Simulation summary

[GGA-PBEsol] orthorhombic TaMoN2 (Pmma): a = 5.733 Å, unit cell dimension b = 2.888 Å, lattice parameter c = 4.926 Å, ρ = 12.41 g/cm^3, mean nearest-neighbour distance = 2.188 Å
[GGA-PBEsol] monoclinic InGaSSe2 (Cc): a = 10.25 Å, unit cell dimension b = 10.07 Å, lattice parameter c = 7.468 Å, ρ = 4.149 g/cm^3, mean nearest-neighbour distance = 2.349 Å, cell angle beta (conventional cell) = 128.9 °